compound, symmetry, system, functional, "r2SCAN electron-phonon resistivity at room temperature, SOC-corrected where applicable [μΩ·cm]", smallest principal value of the phonon-limited resistivity tensor at room temperature [μΩ·cm], ρ_max/ρ_min over crystal directions, "r2SCAN electron mean free path at room temperature, including any spin-orbit correction [nm]", "electron transport relaxation time τ_tr at room temperature (Drude model, r2SCAN, incl. any SOC correction) [fs]", "r2SCAN resistivity of a square wire of width 8 nm at room temperature, including any spin-orbit correction [μΩ·cm]"
Y2SbTe3, P-4m2, spin-orbit: if heavy, "the Boltzmann equation for a metal (on r2SCAN's electron-phonon coupling, with PBEsol's spin-orbit correction)", 21.83, 14.65, 76.27, 13.6, 9.8, 42.8